First-principles data

With HSE, we obtain for MnNi5 in P-62m (-2.25% biaxial strain in the (0001) plane, other dimensions held) (remark: doubtful) an energy relative to the unstrained cell of 14.18 meV/atom and a mean in-plane stress, positive in tension of -8.745 GPa.
Calculations on SnGe2C3Si2 in P1 (-2.4% biaxial strain in the (001) plane) with r²SCAN yield an energy relative to the unstrained cell of 14.81 meV/atom and a mean in-plane stress, positive in tension of -7.056 GPa.
Calculations on InN (indium mononitride) in F-43m, No. 216 (+6.75% shear strain between [110] and [001]) with MACE-MPA-0 (machine-learned potential) yield an energy relative to the unstrained cell of 15.84 meV/atom and a shear stress of 4.661 GPa.
Calculations on ordered Sn0.25Ge0.75Se0.75Te0.25 in Pm, No. 6 (-1.2% biaxial strain in the (001) plane) with rev-vdW-DF2 yield an energy relative to the unstrained cell of 1.883 meV/atom and a mean in-plane stress, positive in tension of -0.913 GPa.
Calculations on VNi5 in Cmmm, No. 65 (+3% uniaxial strain along [001]) with MEAM (force field) (remark: doubtful: it relaxed to a cell whose proportions differ from the given one's by over 8%) yield an energy relative to the unstrained cell of 7.004 meV/atom and a uniaxial stress, positive in tension of 4.096 GPa.
With EAM (force field), we obtain for Ti2W5 in C2/m, No. 12 (+0.8% uniaxial strain along [010]) an energy relative to the unstrained cell of 0.917 meV/atom and a uniaxial stress, positive in tension of 2.261 GPa.
Calculations on HfIr5Al4 in P4/mmm, No. 123 (+2.25% uniaxial strain along [001]) with PET-OMat-S (machine-learned potential) yield an energy relative to the unstrained cell of 6.193 meV/atom and a uniaxial stress, positive in tension of 6.069 GPa.
Calculations on Mg2Ir2Ga3 in C2/m (+2.4% biaxial strain in the (001) plane) with PET-OMat-S (machine-learned potential) yield an energy relative to the unstrained cell of 6.776 meV/atom and a mean in-plane stress, positive in tension of 2.547 GPa.
Calculations on Mg3MoN4 in Pmn21, No. 31 (+1.5% biaxial strain in the (010) plane) with GGA-PBEsol yield an energy relative to the unstrained cell of 3.118 meV/atom and a mean in-plane stress, positive in tension of 2.719 GPa.
With r²SCAN, we obtain for ordered Pt2AgIn0.5Ga0.5 in P4/mmm, No. 123 (+2% biaxial strain in the (001) plane, other dimensions held) (remark: doubtful) an energy relative to the unstrained cell of 13.22 meV/atom.
With GGA-PBEsol, we obtain for ordered In0.4Al0.6As0.6Sb0.4 in Imm2, No. 44 (+1.5% biaxial strain in the (001) plane, other dimensions held) an energy relative to the unstrained cell of 4.775 meV/atom and a mean in-plane stress, positive in tension of 1.823 GPa.
Calculations on TiAl7 in Fm-3m, No. 225 (-1% biaxial strain in the (001) plane) with EAM (force field) yield an energy relative to the unstrained cell of 1.487 meV/atom and a mean in-plane stress, positive in tension of -1.471 GPa.
Calculations on SrPd4O8 in R-3m (+3% biaxial strain in the (0001) plane) with BEEF-vdW yield an energy relative to the unstrained cell of 15.90 meV/atom and a mean in-plane stress, positive in tension of 5.317 GPa.
Calculations on Sr3V2O8 (strontium orthovanadate) in R-3m, No. 166 (+2% biaxial strain in the (10-10) plane) with MACE-MPA-0 (machine-learned potential) yield an energy relative to the unstrained cell of 4.881 meV/atom and a mean in-plane stress, positive in tension of 2.520 GPa.
With r2SCAN+D3(BJ), we obtain for CI4 (tetraiodomethane) in I-42m, No. 121 (+1.6% uniaxial strain along [110]) an energy relative to the unstrained cell of 0.284 meV/atom and a uniaxial stress, positive in tension of 0.180 GPa.
Calculations on cubic perovskite TlNiF3 (-1% biaxial strain in the (110) plane) with GGA-PBEsol yield an energy relative to the unstrained cell of 1.223 meV/atom and a mean in-plane stress, positive in tension of -1.501 GPa.
Calculations on Ga2AlAs3 in Cmc21, No. 36 (-0.5% uniaxial strain along [100]) with r²SCAN yield an energy relative to the unstrained cell of 0.243 meV/atom and a uniaxial stress, positive in tension of -0.617 GPa.
Calculations on ordered CdGe0.5Si0.5N2 in I-42m, No. 121 (+3% biaxial strain in the (001) plane, other dimensions held) with PET-OMAD-S (machine-learned potential) yield an energy relative to the unstrained cell of 23.45 meV/atom and a mean in-plane stress, positive in tension of 9.519 GPa.
With PET-MAD-S 1.6 (machine-learned potential), we obtain for MgAu2Ga in Fm-3m, No. 225 (+2.4% biaxial strain in the (001) plane, other dimensions held) an energy relative to the unstrained cell of 9.614 meV/atom and a mean in-plane stress, positive in tension of 3.505 GPa.
Calculations on ZrGeSiN4 in Imma, No. 74 (-0.5% biaxial strain in the (001) plane) with MACE-MPA-0 (machine-learned potential) yield an energy relative to the unstrained cell of 0.548 meV/atom and a mean in-plane stress, positive in tension of -1.570 GPa.
With PET-OMAD-S (machine-learned potential), we obtain for rutile ruthenia (+4.5% shear strain between [110] and [001]) an energy relative to the unstrained cell of 6.651 meV/atom and a shear stress of 4.636 GPa.
Calculations on gamma-SeO2 in Pmc21 (-3% biaxial strain in the (001) plane) with PET-OMat-S+D3(BJ) (machine-learned potential) yield an energy relative to the unstrained cell of 6.712 meV/atom and a mean in-plane stress, positive in tension of -2.649 GPa.
Calculations on PdIn2Br4Cl2 in I4/mmm, No. 139 (-1% uniaxial strain along [001]) with r²SCAN yield an energy relative to the unstrained cell of 0.173 meV/atom and a uniaxial stress, positive in tension of -0.140 GPa.
With MACE-MPA-0+D3(BJ) (machine-learned potential), we obtain for C4Cl4S3 in P-1 (-1.5% biaxial strain in the (001) plane) (remark: doubtful: it relaxed to a cell whose proportions differ from the given one's by over 8%) an energy relative to the unstrained cell of 0.065 meV/atom and a mean in-plane stress, positive in tension of -0.168 GPa.
With PET-OMat-S (machine-learned potential), we obtain for Pt2NiAgCo8 in P2/m, No. 10 (-2% uniaxial strain along [010]) an energy relative to the unstrained cell of 1.527 meV/atom and a uniaxial stress, positive in tension of -1.955 GPa.
Calculations on C10H6Cl2N2O4 in P-1, No. 2 (+2% biaxial strain in the (001) plane, other dimensions held) with rVV10 yield an energy relative to the unstrained cell of 0.837 meV/atom and a mean in-plane stress, positive in tension of 0.511 GPa.
With r²SCAN, we obtain for MgHg3Se3Te in P3m1 (+1.5% biaxial strain in the (11-20) plane) an energy relative to the unstrained cell of 2.594 meV/atom and a mean in-plane stress, positive in tension of 0.971 GPa.
Calculations on D03 triiron silicide (-2.4% uniaxial strain along [001]) with PET-OMat-S (machine-learned potential) yield an energy relative to the unstrained cell of 3.353 meV/atom and a uniaxial stress, positive in tension of -4.122 GPa.
With PET-OMAD-S (machine-learned potential), we obtain for MgTi2O4 in Cmcm, No. 63 (+3% biaxial strain in the (001) plane) an energy relative to the unstrained cell of 20.00 meV/atom and a mean in-plane stress, positive in tension of 10.39 GPa.
With MACE-MPA-0 (machine-learned potential), we obtain for Sr4WSnO8 in P4/mmm, No. 123 (+3% uniaxial strain along [100]) an energy relative to the unstrained cell of 6.503 meV/atom and a uniaxial stress, positive in tension of 4.390 GPa.
Calculations on AgF2H in R-3m, No. 166 (+2% biaxial strain in the (0001) plane) with LDA yield an energy relative to the unstrained cell of 0.981 meV/atom and a mean in-plane stress, positive in tension of 0.627 GPa.
With MACE-MPA-0 (machine-learned potential), we obtain for Co2NiAg3 in P3m1, No. 156 (+1% biaxial strain in the (0001) plane) an energy relative to the unstrained cell of 2.414 meV/atom and a mean in-plane stress, positive in tension of 2.551 GPa.